Simulation summary

crystal, space group, system, functional, remark, result
wurtzite GaN, #186, "La dopant on a Ga site, neutral", r2SCAN, -, displacement of La from the lattice site 0.01 Å
"BuSH adsorbed on hydroxylated monoclinic ZrO2(-111), with 4.5 bridging OH per nm²", -, "coverage 0.75 per nm², reacted: split into C4H9S (on Zr) and H (on O), 1 S-H bond opened", RPBE-D3//r2SCAN+rVV10, not checked against measurements; other products may be lower, reactive adsorption energy from the gas (negative if exothermic) -1.15 eV
bare ruthenium(0001), -, "reaction C5H14NSi* + NH3 → SiMe3(NMe2) + NH2* at a full inhibitor layer of (dimethylamino)trimethylsilane (bound by SiMe3(NMe2) → SiC5H14N* + ½ H2; 1.9 per nm²), 1.57 nm² cell", r2SCAN+rVV10, -, zero-point correction to the transition-state energy (relative to the separated reactants) -0.10 eV
Cr(CO)6(ads) on surface-fluorinated monoclinic-phase HfO2(-111) with 18.3 F per 100 Å², -, "coverage 0.76 per nm², intact", r2SCAN+rVV10, "the surface is metastable, as it has a lower form; a bond of the surface opens", shortest bond from adsorbate O to surface Hf 2.45 Å; largest change in Cr-C bond length on adsorption -0.056 Å; largest change in C-O bond length on adsorption 0.021 Å
α-cristobalite SiO2(101) slab terminated by 4.9 single Si–OH groups per nm² of surface, -, "etch step (*CH2)SiF2(CH3) + HF(g) + NH3(g) → *CH3 + NH3(g) + SiF3(CH3)(g) (HF breaking the last Si-C back bond, with NH3 as the proton's relay), 1.63 nm² cell", r2SCAN+rVV10, -, "change in the cell's outward dipole (after the step, with any gaseous product gone, from the surface before the step) 0.18 e Å"
amorphous InGaZnO4 of low density (5.53 g/cm³), -, "O atom (neighbours Zn at 1.96 Å (which has 4 O), In at 2.08 Å (4 O), In at 2.13 Å (5 O), In at 2.46 Å (5 O); 2.51 Å from the defect) at an O vacancy (charge +2; the missing O was bonded to 1 In, 1 Ga and 1 Zn; nearest metals Ga at 2.0 Å, Zn at 2.1 Å, In at 2.3 Å, Ga at 2.6 Å and Ga at 3.3 Å), 1 eV broadening, energy scale calibrated to ZnO's measured peak", r2SCAN with half a core hole, not checked against measurements; a learned potential made the glass; includes a lasting rearrangement of the glass, peak cross-section of the O K-edge absorption (1st of 3 peaks) 1.00 Mb; peak cross-section of the O K-edge absorption (2nd of 3 peaks) 1.03 Mb; peak cross-section of the O K-edge absorption (3rd of 3 peaks) 0.51 Mb
"β-Si3N4(0001) surface bearing 6.0 NH2 and 6.0 NH per nm², with adsorbed HBr", -, "coverage 0.67 per nm², intact", rev-vdW-DF2//r2SCAN+rVV10, "not checked against measurements; at best metastable, as a reacted form is lower in r2SCAN+rVV10", adsorption energy (negative if bound) -0.17 eV
"threefold-coordinated Si with back bonds to one Ge, one O and one Si near the interface of HfO2/SiO2 on Si-strained Si0.75Ge0.25(001)", -, "0.6 Å into the Si0.75Ge0.25 from interface 1, the upper (001) face of Si0.75Ge0.25 against SiO2, total charge 0, reaction: Si• + HCl → Si-Cl + H", r2SCAN, "one path at one site in one model; the molecule starts bonded to another atom; the released atom ends up bonded, not free; an end point may not be fully relaxed; not checked against measurements", energy of the initial state relative to the neutral dangling bond alone and HCl in the gas -0.72 eV
clean (100) surface of silicon with p(2×2) ordering of buckled dimers, -, "C atom (in C5MoO5; bonded to O and Mo; one of 5 alike) of reacted Mo(CO)6 (split into C5MoO5 (on Si) and CO (on Si)), coverage 0.85 per nm²", r2SCAN on r2SCAN+rVV10 geometries, other products may be lower, Bader charge of C (ground state) 0.88 e; range of the initial-state C 1s shifts over the like atoms (highest less lowest) 0.55 eV
a-Al2O3 (7.2 OH/nm²), -, "tricarbonyl(trimethylenemethane)ruthenium adsorbed on a full inhibitor layer of butylphosphonic acid (bound by BuPO3H2 + OH* → PC4H10O3* + H2O; 5.4 per nm²), less one molecule per cell,, 1.11 nm² cell", transition-state theory on r2SCAN+rVV10, not checked against measurements; one patch of a glass that a learned potential made; the reference layer relaxed to a lower form; the slab has a lower form; with estimated vibrations, Arrhenius activation energy of molecular desorption (250 °C) 0.48 eV; log10 of the prefactor of molecular desorption in s⁻¹ (250 °C) 17.6; log10 of the rate constant of molecular desorption in s⁻¹ (150 °C) 11.8; log10 of the rate constant of molecular desorption in s⁻¹ (250 °C) 12.9
"SiH2Cl2 adsorbed on bare Ge(100), with buckled dimers (p(2×2))", -, "coverage 0.78 per nm², intact", ωB97M-V//r2SCAN+rVV10, "the same calculation in r2SCAN+rVV10 missed its lab check; at best metastable, as a reacted form is lower in r2SCAN+rVV10", adsorption energy (negative if bound) -0.55 eV
porous organosilicate glass (SiCOH) with two methyl groups to three Si (modelled as Si27C18O45H54), -, "reaction Si-O + H2O → Si-OH + H-O of one molecule with one Si-O bond, lowest found in a search over such bonds", r2SCAN+rVV10, "barely checked against measurements; the glass is a bond-switching model; probably about 0.2 eV too low, to judge by coupled cluster on molecules", transition-state energy (relative to the free gas and the empty glass) 0.94 eV
Al3Sc, Pm-3m, "free-standing 0.47 nm thick (111) film, 2 atomic layers, 300 K, current along [10-1]", r2SCAN, not checked against measurements, ballistic conductance per width 5.17 G₀/nm; ballistic conductance per cross-sectional area 0.849 ×10¹⁵ S/m²; ratio to the bulk's ballistic conductance per area 1.49; ratio to the bulk's conductivity (at the same constant relaxation time) 0.763
clean (111) surface of iridium, -, "surface Ir atom (bonded to 9 Ir, and to Cl of the adsorbate; level with the adsorbate-free surface's top heavy atom; one of 4 alike) beside reacted BCl3 (split into BCl2 (on Ir) and Cl (on Ir)), coverage 0.98 per nm²", PBEsol ΔSCF on r2SCAN+rVV10 geometries, "its lab check passed, but had no case like this; other products may be lower", "core-level Ir 4f7/2 binding energy (from the Fermi level, calibrated to one measured line) 60.49 eV; core-level Ir 4f7/2 binding-energy shift (relative to the substrate's own line) -0.32 eV"
non-polar orthorhombic (Pbcn) HfO2 with Ti on 37.5% of the cation sites, -, "stress-free, one quasi-random Hf20Ti12O64 cell", PBEsol, not checked against measurements, shortest edge of the pseudocubic cell 4.779 Å; middle edge of the pseudocubic cell 5.072 Å; longest edge of the pseudocubic cell 5.638 Å
gas-phase reaction Mo(N(CH3)2)4 → Mo(N(CH3)2)3 + N(CH3)2, -, -, ωB97M-V//PBE0-D3(BJ), not checked against measurements, reaction enthalpy at 298 K 292.1 kJ/mol